Calculated properties

At the harmonic transition-state theory on r2SCAN+rVV10//rev-vdW-DF2 level, the reaction NH3* + F* → NH2* + HF* on Ir(211) (remark: the same calculation in rev-vdW-DF2 missed its lab check on barriers) shows a base-10 logarithm of the per-site reverse rate constant in s⁻¹ at 300 °C and unit coverages of 7.3.

At the optB88-vdW//rev-vdW-DF2 level, the decomposition CH₃O* → HCHO* + H* over Ni-terminated δ-Ni₂Si(100), indexed with b < a < c (remark: not checked against measurements) shows a reaction energy relative to isolated adsorbed species, without coadsorbate interactions of 0.72 eV.

At the harmonic transition-state theory on RPBE//rev-vdW-DF2 level, H₂O* dissociation into OH* and H* on the Si-terminated (112) surface of tetragonal MoSi₂ with 12.1 preadsorbed O atoms per nm² (surface cell area 1.24 nm²) (remark: the surface itself rearranges; the layer has a lower arrangement that the search missed; may include a further rebuilding of the surface) shows a log10 of the rate constant of the forward reaction in s⁻¹ at 200 °C of 5.2, a log10 of the rate constant of the forward reaction in s⁻¹ at 300 °C of 6.5 and a log10 of the rate constant of the forward reaction in s⁻¹ at 400 °C of 7.4.

At the ωB97M-V//ωB97X-D3(BJ) level, the gas-phase dissociation MoO(acac)2 → MoO(acac) + acac (acac: acetylacetonato) (remark: not checked against measurements; a ground state's spin is unsure) shows a D_0 of 4.44 eV.

According to a mean-field microkinetic model on rev-vdW-DF2 (worse than guessing on published processes), thermal ALD of RhSi on Si-terminated MnP-type RhSi(011) (axes b < a < c) from [RhCl(CO)2]2, then SiCl4, then H2 (doses: 10 Pa for 2 s then 100 Pa for 10 s then 100 Pa for 10 s, with 5 s purges) (remark: this model missed its lab check; growth from the precursor alone may be false; the model has no sink for the precursor's carbon, so any that stays limits growth; saturation is unsure, as dense layers rebuild the surface; unlimited, CVD-like growth from an endless supply of gas, off the film's composition) has a net Rh loading per cycle at T = 400 °C of 26 atoms/nm² and a net Si loading per cycle at T = 400 °C of 0.00 atoms/nm².

At the optB88-vdW//rev-vdW-DF2 level, Hf(N(CH3)2)3N adsorbed on Hf/N-terminated HfN(100) (remark: the same calculation in rev-vdW-DF2 missed its lab check; the program warned about an electronic state) shows a formation energy relative to Hf(s), CH₄(g), NH₃(g) and H₂(g) of -0.38 eV.

According to PBE0-D3(BJ)//ωB97X-D3(BJ), the gas-phase silylation ScBr3 + Si2H6 → Sc(SiH3)Br2 + SiH3Br (remark: not checked against measurements; the saddle lies below the separated products) has an enthalpy of the singlet transition state relative to the separated reactants at 298 K of 81.2 kJ/mol.

According to HSE06 on r2SCAN geometries, a Zn atom (bonded to 4 O; 3.52 Å from the defect) at an O vacancy holding one H (charge -1; as H on metal; the missing O was bonded to 1 In and 3 Zn; nearest metals Zn at 1.7 Å, In at 2.0 Å, Zn at 2.3 Å, Zn at 3.1 Å and Zn at 3.2 Å) in low-density amorphous InGaZnO₄ (4.75 g/cm³) (remark: such values missed their lab check; a learned potential made the glass; it may ionize in a larger cell; metals trap two of the electrons, and in HSE06 such forms are almost never as stable as charge +1) has a nuclear quadrupole coupling constant C_Q of ⁶⁷Zn of 39.1 MHz.